DFT results

When the gas-phase reaction SiH2(NHtBu)2 + HF → SiH2F(NHtBu) + tBuNH2 is calculated with r2SCAN-D4//PBE0-D3(BJ) (remark: not checked against measurements; the barrier from the reactants' complex may be much higher), the one-step activation enthalpy at 298 K relative to the separated reactants is -8.2 kJ/mol.

When the gas-phase reaction NiCl2 + H2 → NiHCl + HCl is calculated with ωB97M-V (remark: not checked against measurements; the saddle lies below the separated products; oxidative addition wasn't searched), the one-step activation enthalpy at 298 K relative to the separated reactants is 112.0 kJ/mol, the activation Gibbs energy ΔG‡ at 298 K and 1 bar for a single step, with separated reactants as the zero of energy is 138 kJ/mol, the activation Gibbs energy ΔG‡ at 500 K and 1 bar for a single step, with separated reactants as the zero of energy is 156 kJ/mol, the activation Gibbs energy ΔG‡ at 700 K and 1 bar for a single step, with separated reactants as the zero of energy is 175 kJ/mol and the entropy of activation at 298 K and 1 bar (elementary step, from separated reactants) is -86 J/(mol K).

We ran r2SCAN-D4//PBE0-D3(BJ) on the gas-phase reaction Cd(OMe)2 → CdH(OMe) + HCHO (remark: not checked against measurements) and found that its enthalpy of activation, ΔH‡, at T = 298 K for one step is 136.6 kJ/mol.

When the gas-phase reaction W(NEtMe)6 + NH3 → W(NH2)(NEtMe)5 + HNEtMe is calculated with PBE0-D3(BJ) (remark: not checked against measurements; the barrier from the reactants' complex may be much higher), the one-step activation enthalpy at 298 K relative to the separated reactants is 254.2 kJ/mol and the entropy of activation at 298 K and 1 bar (elementary step, from separated reactants) is -187 J/(mol K).